Calculated properties

crystal, space group, case, method, result
Cs3AsSe3, "P213, No. 198", -, DFT-HSE06, calculated least direct gap 2.89 eV; calculated band gap with spin-orbit coupling 2.83 eV
Pt8Pb, I4/mmm, (101) surface, DFT-r2SCAN, work function 4.83 eV
CsSc3Th2S6, P-3m1, -, DFT-r2SCAN, volume 22.1 Å³/atom
Cu7Pd24InS14, "Cm, No. 8", -, DFT-r2SCAN, volume 15.5 Å³/atom
CsLaOs4Si4, "P4/mmm, No. 123", -, DFT-PBEsol, magnetic moment 0.00 μB/atom
2H-MoTe2, P63/mmc, elements: metals, r2SCAN+rVV10, energy of the cheapest swap of two unlike atoms 6.06 eV
KSrPtRuO6, "P21/m, No. 11", -, DFT-r2SCAN, formation energy -1.52 eV/atom
Ba2CuUO6, "I4/m, No. 87", -, DFT-HSE06, calculated band gap 3.16 eV